Calculated properties

WC gives a neutral cobalt-on-platinum antisite in PdPtCo2Ge2 in P4mm (24-atom cell) a density of states within about 0.4 eV of the Fermi level of 0.989 states/eV per atom, a spin polarisation near the Fermi level of -51.67 %, a net spin moment of the cell of 6.037 μB and a largest spin moment on one atom of 0.974 μB.

optB88-vdW gives a neutral Sn vacancy (site 1 of 3) in TiSn3S5Se3 in P1 (24-atom cell) (remark: doubtful: the average over energy may be far from the value at the Fermi level itself, and can even change the other way) a density of states within about 0.4 eV of the Fermi level of 0.331 states/eV per atom.